Formula	Symmetry	System	Functional	Remark	Result
rhombohedral Ag2BaCl6Ge	R3	-	WC	-	formation energy -1.4 eV/atom
Pb6S2TeSe3	Cm	-	DFT-PBEsol	-	transverse speed of sound in a polycrystal 1.905 km/s; elastic Debye temperature 207.2 K
Ta3Mo5	P4mm	-	EAM (force field)	-	lowest optical phonon at the zone centre (negative if imaginary) 65.27 cm⁻¹
monoclinic S5SrZn4	C2/m	-	HLE16	-	mean electron effective mass 0.46 m_e
tetragonal GaIr2Nb	I4/mmm	-	MACE-MPA-0 (machine-learned potential)	-	lowest optical phonon at the zone centre (negative if imaginary) 84.89 cm⁻¹
trigonal Ca2Cl2Te	P-3m1	using the Sr2TeCl2 cell parameters	HSEsol	-	calculated smallest direct gap 3.519 eV
tetragonal Ag2BeGeS4	I-42m	using the BeAg2SnS4 cell parameters	DFT-HSE06	-	calculated smallest direct gap 1.700 eV
cubic Hf3OTa	Pm-3m	-	SOGGA	without LO-TO splitting	highest zone-center phonon frequency 510 cm-1
orthorhombic InO4Ta	Cmmm	+2% uniaxial deformation along [100]	DFT-HSE06	-	calculated smallest direct gap 3.949 eV
TeS2	R-3m	-	PET-OMAD-S+D3(BJ) (machine-learned potential)	doubtful: it relaxed to a cell whose proportions differ from the given one's by over 8%	lowest optical phonon at the zone centre (negative if imaginary) 115.3 cm⁻¹
tetragonal Pt5Zn	P4/mmm	-	DFT-PBEsol	without LO-TO splitting	highest zone-center phonon frequency 215 cm-1
orthorhombic Al2S2Se2Sr	Cccm	using the SrGa2S2Se2 cell parameters	HSE12	-	calculated band gap 4.6 eV
anti-CdI2-type OTi2	P-3m1	+2% uniaxial deformation along [1-100]	GFN1-xTB (tight binding)	-	lowest optical phonon at the zone centre (negative if imaginary) 155.5 cm⁻¹
monoclinic Ag4Au2In	Cm	-	optB86b-vdW	doubtful: it includes the strain energy of another functional's geometry	formation energy -0.1 eV/atom
cubic AsNbOs	F-43m	using the NbOsSb cell parameters	DFT-HSE06	-	calculated smallest direct gap 1.441 eV
tetragonal CdS4SeZn4	I-4m2	-	MS2	-	hole mass (harmonic mean over directions) 0.378 m_e
orthorhombic FeO3Sr2	Immm	-	HISS	doubtful	lowest optical phonon at the zone centre (negative if imaginary) 107.8 cm⁻¹
Zn2STe	R3m	+3.6% shear strain between [0001] and [1-100]	DFT-r2SCAN	without LO-TO splitting	highest zone-center phonon frequency 326 cm-1
monoclinic O16Sc7Sr4Y	Pm	-	SevenNet-l3i5 (machine-learned potential)	-	formation energy -3.3 eV/atom
monoclinic ordered Sn0.5Ge0.25Si0.25	C2	-1.2% uniaxial deformation along [100]	LAK	-	volume 29 Å³/atom
tetragonal CuNb4Sn	I422	-	DFT-HSE06	without LO-TO splitting	highest zone-center phonon frequency 298 cm-1
orthorhombic ordered Ta0.5Nb0.5N	Pmm2	-	DFT-r2SCAN	-	volume 11 Å³/atom
Y6P3TeSe2	C2/m	-	DFT-PBEsol	-	calculated band gap 0.0 eV
ZrNi4In	F-43m	-	HSE12+SOC	-	calculated band gap 0.0 eV